DFT-PBEsol predicts that Ni2TiHf2 (Immm, No. 71) has a density of states within about 0.2 eV of the Fermi energy of 1.009 states/eV per atom, a Hill shear modulus of 35.96 GPa, an E_Hill of 99.83 GPa, a Voigt-Reuss-Hill Poisson ratio ν_VRH of 0.388, a speed of sound (longitudinal, polycrystalline) of 4.261 km s⁻¹ and a shear sound speed (polycrystalline) of 1.823 km s⁻¹.
DFT-HSE06 gives NiPd2F8 (C2/m, No. 12) (remark: not the ground state) a density of states within about 0.4 eV of the Fermi energy of 0.137 states/eV per atom, a spin polarisation near the Fermi level of 9.00 % and a largest atomic spin magnetic moment of 1.759 Bohr magnetons.
DFT-PBEsol gives Cu2RhBa (R-3m, No. 166) an elastic modulus C13 of 19.25 GPa, an elastic modulus C33 of 109.3 GPa, an elastic modulus C44 of 8.88 GPa and a Voigt-Reuss-Hill Poisson ratio ν_VRH of 0.343.
DFT-r2SCAN gives Nb2TiGe2 (P4/mbm, No. 127) a volume per atom of 16 Å^3/atom.
DFT-r2SCAN gives ScCuAlSn (Pmmm) a calculated band gap of 0.0 eV.
DFT-HSE06 predicts that Bi6AuPd (R-3, No. 148) has a density of states within about 0.2 eV of the Fermi energy of 0.463 states/eV per atom.
DFT-r2SCAN predicts that the ZnMn2C(11-20) surface (R3m, No. 160) (8.4 Å thick) has a calculated band gap of 0.0 eV.
DFT-r2SCAN gives Sn substituting for Pt in A15 Cr3Pt (Pm-3n) (1 in 8) a substitution energy of 1.0 eV.